Calculated properties

At the r2SCAN+rVV10 level, Sb3Sc2Si5 (space group Cm, no. 8) shows a calculated density of 4.08 g/cm^3, a decomposition energy (negative if stable) of 442 meV/atom, an E_coh per atom of 4.10 eV per atom and a total DOS at the Fermi energy of 0.39 per eV per atom.

According to r2SCAN meta-GGA, B2BaC2 (space group I4/mcm, no. 140) has a shear modulus G of 86 GPa and an elastic modulus (E) of 210 GPa.

At the r2SCAN meta-GGA level, CoGd (space group I41/amd, no. 141) shows a largest local moment of 7.35 μ_B, a saturation magnetization of 1.81 T, an absolute spin polarisation at the Fermi level of 47 % and a min(E_non-FM) − E_FM of -134 meV per magnetic atom.

At the r2SCAN meta-GGA level, CoCr2MnTe6 (space group P-31m, no. 162) shows a computed band-gap energy of 0.0 eV.

According to r2SCAN meta-GGA, Co3Ge (space group Cmcm, no. 63) has a compression modulus of 193 GPa.

According to PBEsol+DMFT at 600 K with a fixed double counting, ordered Hf0.5Zr0.5Fe2 (space group F-43m, no. 216) (double counting: fixed, bands: pbesol, kelvin: 600) has a relative DMFT spectral weight of the magnetic ions at the poorer gap edge (taken as 0 for no gap or a gap set by a wide band) of 0.00 %.

At the r2SCAN meta-GGA level, Be23Si5N22 (space group Pm) shows a compression modulus of 228 GPa.

At the r2SCAN+rVV10 level, CuRuO4 (space group Cmcm) shows a formation energy from the elements of -0.8 eV per atom.

According to HSE06+D3, S8Sb2Sc2Sn (space group C2/m, no. 12) has a computed band-gap energy of 1.4 eV.

According to r2SCAN meta-GGA, kagome metal Bi5CsTi3 has a net magnetization of 0.0 μB/atom.

According to derived from r2SCAN and from the RPA on formation and cohesion (on r2SCAN's orbitals), CuAsF6 (space group R-3) has a RPA formation energy minus that of the density functional of 0.07 eV per atom.

According to r2SCAN meta-GGA, AlCr (space group Pm-3m, no. 221) has a net magnetization of 0.0 μB/atom.

At the r2SCAN+rVV10 level, Al2RhSe5 (space group C2/m) shows a calculated density of 5.26 g/cm^3, a decomposition energy (negative if stable) of 31 meV/atom and an E_coh per atom of 4.14 eV per atom.

According to r2SCAN+rVV10, Sn2IrO6 (space group P42/mnm) (remark: the magnetic order is undecided) has a net magnetization of 0.0 μB/atom.

According to r2SCAN meta-GGA, Fe2Ge2Y (space group I4/mmm, no. 139) has a net magnetization of 1.1 μB/atom.

At the HSE06 hybrid DFT level, IrLiNdO6Pb (space group P21, no. 4) (remark: 4f levels left out) shows a computed band-gap energy of 1.6 eV.

At the r2SCAN+rVV10 level, Ge3SiTe5 (space group P21/c, no. 14) shows a formation energy from the elements of -0.1 eV per atom.

According to r2SCAN meta-GGA, the GaTi2V(001) surface (space group Cmcm, no. 63) has a work function φ of 4.4 eV.

At the r2SCAN meta-GGA level, the CsCu4F12K(100) surface (space group I-4m2, no. 119) shows a surface formation energy of 0.5 J/m^2.

According to r2SCAN meta-GGA, Fe4Ni2Pt (space group Cmmm, no. 65) has a net magnetization of 1.9 μB/atom.

According to r2SCAN+rVV10, barium vanadium trisulfide (BaVS3) (space group Cmcm, no. 63) has a computed direct gap E_g^dir of 0.87 eV.

According to r2SCAN meta-GGA, C4Cr8GaLiMg2 (space group Ama2, no. 40) has a shear modulus G of 86 GPa and an elastic modulus (E) of 202 GPa.

At the r2SCAN meta-GGA level, BiGaZr5 (space group P-6, no. 174) (without spin polarization) shows a V/N of 22 Å3/atom.

According to r2SCAN meta-GGA, Ge2Mn2Sm (space group I4/mmm, no. 139) has a shear modulus G of 55 GPa and an elastic modulus (E) of 135 GPa.

According to r2SCAN meta-GGA, the CMn2Mo(021) surface (space group Pnma, no. 62) has a work function φ of 4.3 eV.

At the r2SCAN+rVV10 level, O6ReU (space group P21, no. 4) shows a formation energy from the elements of -2.5 eV per atom.

At the r2SCAN meta-GGA level, the OSc2Zr(021) surface (space group Cmmm, no. 65) shows a surface formation energy of 1.4 J/m^2.

At the r2SCAN+U+rVV10 level, O1-cobalt(IV) oxide shows a formation energy from the elements of -0.8 eV per atom.

At the r2SCAN meta-GGA level, Na3Os5Pb2 (space group P3m1) shows a V/N of 22 Å3/atom.

At the r2SCAN meta-GGA level, Fe2Pa (space group P63/mmc, no. 194) shows a shear modulus G of 39 GPa and an elastic modulus (E) of 106 GPa.

At the r2SCAN meta-GGA level, GeRuTi4 (space group P3m1, no. 156) shows a formation energy from the elements of -0.6 eV per atom.

According to r2SCAN+rVV10, the (331) surface of VCoSb (space group F-43m) has a surface formation energy of 1.6 J/m^2.